Simulation summary

| crystal | space group | case | method | remark | isotropic ²⁹Si hyperfine parameter A_iso [MHz] | anisotropic part b of the silicon-29 hyperfine interaction (where A∥ = a + 2b) [MHz] |
|---|---|---|---|---|---|---|
| Si | - | Al interstitial (Al_i), charge +2, spin 1/2, about Td symmetry, nucleus: Si with 4 Si at 2.35 to 2.36 Å, 4.54 Å from the atom with the most spin, mean of 12 alike | r2SCAN on HSE06 geometries | the isotropic part lacks core polarization | -3.15 | -0.98 |
| 4H-SiC | - | P-vacancy pair (P_C–Vac_C), 4H polytype, charge 0, spin 1/2, on the hexagonal site of C and the quasi-cubic site of C, about Cs symmetry, nucleus: Si with 4 C at 1.88 to 1.89 Å, 3.11 Å from the atom with the most spin, mean of 2 alike | DD-PBE0 on HSE06 geometries | this charge is never the stable one; the isotropic part lacks core polarization | -10.0 | -0.76 |
| beta-Si3N4 | - | B-O pair (B_Si–O_N), charge -1, spin 1/2, on the N site with 3 Si at a mean 1.74 Å, about C1 symmetry, nucleus: Si with 4 N at 1.71 to 1.80 Å and 1 B at 2.27 Å, 2.27 Å from the atom with the most spin | r2SCAN on HSE06 geometries | this charge is never the stable one; the isotropic part lacks core polarization | -3.63 | -11.8 |
| sinoite (Si2N2O) | - | vacancy-H pair (Vac_O–H_i), charge -2, spin 1/2, about C1 symmetry, nucleus: Si with 1 O at 1.65 Å and 3 N at 1.69 to 1.76 Å, 3.4 Å from the atom with the most spin | PBEsol on HSE06 geometries | the isotropic part lacks core polarization | -44.3 | -1.24 |
| α-quartz SiO2 | - | Ge-vacancy pair (Ge_Si–Vac_O), charge -1, spin 1/2, about C1 symmetry, nucleus: Si with 4 O at 1.57 to 1.63 Å, 3.27 Å from the atom with the most spin | HSE | a lower, rearranged state exists; the isotropic part lacks core polarization | -32.8 | -2.50 |
| HfSiO4 | I41/amd | vacancy of O next to interstitial H, charge -2, spin 1/2, about C1 symmetry, nucleus: Si with 3 O at 1.70 to 1.72 Å, 2.7 Å from the atom with the most spin | PBEsol on HSE06 geometries | the isotropic part lacks core polarization | 21.9 | -6.56 |
| zinc blende SiGe | - | native Si interstitial (Si_i), an ordered alloy, charge +1, spin 1/2, about C1 symmetry, nucleus: Si with 4 Si at 2.34 to 2.41 Å and 1 Ge at 2.74 Å, part of the defect, 2.41 Å from the atom with the most spin | r2SCAN on HSE06 geometries | this charge is never the stable one; sensitive to the k-mesh; the isotropic part lacks core polarization | 3.44 | 1.93 |